Simulation summary

DFT-LDA predicts that polar orthorhombic (Pca21) Hf0.5Zr0.5O2 with Y on 6.25% of the cation sites and H on 3.12% of the anion sites (stress-free, one quasi-random Hf15Zr15Y2O62H2 cell, lowest unconstrained path found for polarization reversal in 32 formula units) (remark: not checked against measurements) has an activation barrier for ferroelectric switching of 44.9 meV per formula unit.

DFT-LDA predicts that polar orthorhombic (Pca21) Hf₀.₅Zr₀.₅O₂ with La on 6.25% of the cation sites and H on 3.12% of the anion sites (zero external stress, single Hf₁₅Zr₁₅La₂O₆₂H₂ SQS cell, concerted ferroelectric switching by O migration across the cation layers via Pbcm) (remark: not checked against measurements) has an activation barrier for ferroelectric switching of 140.7 meV per formula unit, a relative energy of the reversed state (initial state = 0, dopants not redistributed) of 1.0 meV per formula unit and a c-axis spontaneous polarization, half the polarization change on switching of 65.5 μC/cm².

GGA-PBEsol predicts that zinc- and titanium-codoped wurtzite GaN, with 16.7% and 16.7% of cation sites occupied, respectively ((0001)-oriented film at +2% epitaxial strain, biaxial, one Ga₃₂Zn₈Ti₈N₄₈ special quasirandom structure, uniform switching through the hexagonal layered (h-BN-type) phase) (remark: not checked against measurements) has an activation barrier for ferroelectric switching of 292.7 meV per formula unit, a relative energy of the reversed state (initial state = 0, dopants not redistributed) of -0.8 meV per formula unit and a c-axis spontaneous polarization, half the polarization change on switching of 122.1 μC/cm².

HSE06 on r2SCAN+rVV10 geometries predicts that cation-deficient wurtzite ZnO with 6.25% of cation sites vacant to compensate Sc on 12.5% of cation sites (zero stress, single Zn₃₉Sc₆O₄₈ SQS, homogeneous polarization switching via the nonpolar h-BN-like phase) (remark: not checked against measurements) has an activation barrier for ferroelectric switching of 59.4 meV per formula unit.

HSE06 on r2SCAN+rVV10 geometries gives lithium- and hafnium-codoped wurtzite GaN, with 12.5% and 25% of cation sites occupied, respectively (zero stress, single Ga₃₀Hf₁₂Li₆N₄₈ SQS, homogeneous polarization switching via the nonpolar h-BN-like phase) (remark: not checked against measurements) an activation barrier for ferroelectric switching of 148.1 meV per formula unit.

DFT-LDA gives indium- and yttrium-codoped wurtzite AlN, with 4.17% and 4.17% of cation sites occupied, respectively (unstressed, one Al₄₄In₂Y₂N₄₈ SQS, +P to −P along the lowest unconstrained path located, 48 f.u. switched) (remark: not checked against measurements) an activation barrier for ferroelectric switching of 83.0 meV per formula unit.

GGA-PBEsol predicts that polar orthorhombic Hf₀.₅Zr₀.₅O₂ (space group 29) with cation-site Mg at 6.25% and compensating O vacancies on 3.12% of the O sublattice ((111) layer under equibiaxial strain of 0%, one Hf₁₅Zr₁₅Mg₂O₆₂ special quasi-random cell, domain-wall-free polarization reversal through the tetragonal phase) (remark: not checked against measurements; the tetragonal structure is distorted) has an activation barrier for ferroelectric switching of 31.7 meV per formula unit, a relative energy of the reversed state (initial state = 0, dopants not redistributed) of 5.1 meV per formula unit and a c-axis spontaneous polarization, half the polarization change on switching of 46.3 μC/cm².

DFT-LDA predicts that polar orthorhombic HfO₂ (space group 29) with cation-site Gd at 12.5% and compensating O vacancies on 3.12% of the O sublattice (uniform cation-plane-crossing switching path through Pbcm (oxygen crosses), (001) film, ε_biax = +2%, one quasirandom Hf₂₈Gd₄O₆₂ cell) (remark: not checked against measurements) has an activation barrier for ferroelectric switching of 174.1 meV per formula unit, a relative energy of the reversed state (initial state = 0, dopants not redistributed) of 24.5 meV per formula unit and a c-axis spontaneous polarization, half the polarization change on switching of 68.7 μC/cm².

r2SCAN+rVV10 gives polar orthorhombic (Pca21) HfO2 with Y on 3.12% of the cation sites and V on 3.12% of the cation sites (stress-free, one quasi-random Hf30YVO64 cell, uniform polarization reversal through the tetragonal structure) (remark: not checked against measurements; the tetragonal structure is distorted) an activation barrier for ferroelectric switching of 55.3 meV per formula unit, a relative energy of the reversed state (initial state = 0, dopants not redistributed) of -4.7 meV per formula unit and a c-axis spontaneous polarization, half the polarization change on switching of 49.7 μC/cm².

r2SCAN+rVV10 predicts that magnesium- and molybdenum-codoped wurtzite AlN, with 6.25% and 2.08% of cation sites occupied, respectively (zero stress, single Al₄₄Mg₃MoN₄₈ SQS, homogeneous polarization switching via the nonpolar h-BN-like phase) (remark: not checked against measurements) has an activation barrier for ferroelectric switching of 179.1 meV per formula unit, a relative energy of the reversed state (initial state = 0, dopants not redistributed) of -5.1 meV per formula unit and a c-axis spontaneous polarization, half the polarization change on switching of 131.9 μC/cm².

r2SCAN+rVV10 gives polar orthorhombic (Pca21) Hf0.5Zr0.5O2 with Mg on 3.12% of the cation sites and compensating vacancies on 1.56% of the O sites ((001) film at +1% biaxial strain, one quasi-random Zr16Hf15MgO63 cell, uniform polarization reversal through the tetragonal structure) (remark: not checked against measurements) an activation barrier for ferroelectric switching of 49.2 meV per formula unit, a relative energy of the reversed state (initial state = 0, dopants not redistributed) of 9.9 meV per formula unit and a c-axis spontaneous polarization, half the polarization change on switching of 46.4 μC/cm².

HSE06 on r2SCAN+rVV10 geometries predicts that zinc- and hafnium-codoped wurtzite AlN, with 8.33% and 8.33% of cation sites occupied, respectively ((0001)-oriented film at -1% epitaxial strain, biaxial, one Al₄₀Zn₄Hf₄N₄₈ special quasirandom structure, uniform switching through the hexagonal layered (h-BN-type) phase) (remark: not checked against measurements) has an activation barrier for ferroelectric switching of 429.5 meV per formula unit.

r2SCAN+rVV10 gives wurtzite Al₀.₆₇Sc₀.₃₃N with 16.7% Y on the cation sublattice ((0001)-oriented film at 0% epitaxial strain, biaxial, one Al₂₄Sc₁₆Y₈N₄₈ special quasirandom structure, uniform switching through the hexagonal layered (h-BN-type) phase) (remark: not checked against measurements) an activation barrier for ferroelectric switching of 174.9 meV per formula unit and a relative energy of the reversed state (initial state = 0, dopants not redistributed) of -0.6 meV per formula unit.

r2SCAN meta-GGA predicts that polar orthorhombic (Pca21) ZrO2 ((011) film at -2% biaxial strain, uniform polarization reversal with oxygen crossing the cation planes, through Pbcm) (remark: not checked against measurements) has an activation barrier for ferroelectric switching of 135.6 meV per formula unit and a c-axis spontaneous polarization, half the polarization change on switching of 65.6 μC/cm².

r2SCAN meta-GGA predicts that cation-deficient wurtzite AlN with 2.08% of cation sites vacant to compensate Zr on 6.25% of cation sites ((0001)-oriented film at -1% epitaxial strain, biaxial, one Al₄₄Zr₃N₄₈ special quasirandom structure, uniform switching through the hexagonal layered (h-BN-type) phase) (remark: not checked against measurements) has an activation barrier for ferroelectric switching of 404.4 meV per formula unit, a relative energy of the reversed state (initial state = 0, dopants not redistributed) of 0.2 meV per formula unit and a c-axis spontaneous polarization, half the polarization change on switching of 130.9 μC/cm².

GGA-PBEsol gives Mg-substituted wurtzite AlN, 6.25% on cation sites, with 2.08% of N sites vacant to compensate (zero stress, single Al₄₅Mg₃N₄₇ SQS, homogeneous polarization switching via the nonpolar h-BN-like phase) (remark: not checked against measurements) an activation barrier for ferroelectric switching of 142.6 meV per formula unit and a relative energy of the reversed state (initial state = 0, dopants not redistributed) of 2.5 meV per formula unit.